First-principles data

Task: estimate the HISS result for a neutral Zr-on-Hf antisite (next to 3 C and 3 N) in Hf3Zr3CN3 (Cm) (30-atom cell).
Answer: D(E) averaged from about 0.4 eV below to about 0.4 eV above EF 0.330 states/eV per atom

Q: What does LDA give for Fe5Al3 (Cmmm, #65)?
A: The D(E) averaged from about 0.4 eV below to about 0.4 eV above EF is 1.022 states/eV per atom, the spin polarization P close to the Fermi level is -12.10 %, the maximum site-projected spin moment is 1.939 Bohr magnetons, the magnetocrystalline anisotropy energy (positive for an easy axis) is -0.013 meV atom⁻¹, the magnetocrystalline anisotropy energy density (positive for an easy axis) is -0.196 MJ/m³ and the μ_orb of the most magnetic element is 0.024 Bohr magnetons.

Task: estimate the PBEsol result for Ta3Co2Cu (P4/mmm).
Answer: D(E) averaged from about 0.4 eV below to about 0.4 eV above EF 0.989 states/eV per atom

Q: What does PBEsol give for the point defect Y_Sr in Sr2Ca2Au (C2/m, #12) (substituted fraction x = 1/12) (remark: doubtful: the cells may differ in a second way, such as a distortion that only some of them made, so their differences needn't come from the stated change)?
A: The D(E) averaged from about 0.4 eV below to about 0.4 eV above EF is 1.093 states/eV per atom.

Task: estimate the PBEsol result for the point defect Pt_Pd in TiPdTe4 (P-3m1, #164) (substituted fraction x = 1/4).
Answer: D(E) averaged from about 0.4 eV below to about 0.4 eV above EF 0.595 states/eV per atom

Q: What does PBEsol give for LaOsGe3 (I4mm, #107)?
A: The D(E) averaged from about 0.4 eV below to about 0.4 eV above EF is 0.370 states/eV per atom.

Task: estimate the HSE06 result for Mo7Ag (P4/mmm, #123).
Answer: D(E) averaged from about 0.4 eV below to about 0.4 eV above EF 0.642 states/eV per atom

Task: estimate the r2SCAN result for the point defect Ag_Zr (q = 0) in Zr2AgAl2 (P4/mbm, #127) (cell size N_atoms = 40).
Answer: D(E) averaged from about 0.4 eV below to about 0.4 eV above EF 0.487 states/eV per atom

Q: What does r2SCAN-L give for Li substituting for Pd in La2PdAgSb4 (P-4m2) (1 in 4)?
A: The D(E) averaged from about 0.4 eV below to about 0.4 eV above EF is 0.474 states/eV per atom.

Q: What does OFR2 give for the point defect C_O in Ba2YSnO6 (Fm-3m, #225) (16.7% C substitution)?
A: The D(E) averaged from about 0.4 eV below to about 0.4 eV above EF is 0.448 states/eV per atom.

Q: What does HSE06 give for LaNiP (P63/mmc, #194)?
A: The D(E) averaged from about 0.4 eV below to about 0.4 eV above EF is 0.358 states/eV per atom.

Q: What does r2SCAN give for Ti4C3Bi (P63/mmc, #194)?
A: The D(E) averaged from about 0.4 eV below to about 0.4 eV above EF is 0.471 states/eV per atom.

Q: What does r2SCAN give for the point defect Zn_Nb in Nb3S4 (P63/m, #176) (substituted fraction x = 1/12)?
A: The D(E) averaged from about 0.4 eV below to about 0.4 eV above EF is 0.346 states/eV per atom.

Task: estimate the r2SCAN+SOC result for an isolated sheet of TaSn2Se6.
Answer: D(E) averaged from about 0.4 eV below to about 0.4 eV above EF 0.235 states/eV per atom

Q: What does HSE12s give for the point defect Va_In (q = 0) in ZrInSn (Cmcm, #63) (cell size N_atoms = 36)?
A: The D(E) averaged from about 0.4 eV below to about 0.4 eV above EF is 0.409 states/eV per atom.

Task: estimate the rev-vdW-DF2 result for La2Ir4GaSi3 (C222, #21).
Answer: D(E) averaged from about 0.4 eV below to about 0.4 eV above EF 0.540 states/eV per atom